Computed values

Within transition-state theory on r2SCAN+rVV10 (no better than guessing on published processes), the initial uptake of MoCl5 with no inhibitor on disordered RuO2 layer on Ru(0001), with 3.8 OH per nm² (a model of ruthenium's native oxide) versus amorphous SiO2 with 4.1 OH per nm² (precursor at 10 Pa) (remark: this method missed its lab check on sticking probabilities; first steps on ideal surfaces, not a film's selectivity; one patch of a glass that a learned potential made; the slab has a lower form; this approach missed its lab check on selectivity; uptake on SiO2 may be too low; uptake on oxidised Ru may be too high) is found to have a log10 of the uptake rate on oxidised Ru over that on SiO2 (250 °C) of 1.0 and a log10 of the uptake rate on oxidised Ru over that on SiO2 (400 °C) of 1.8.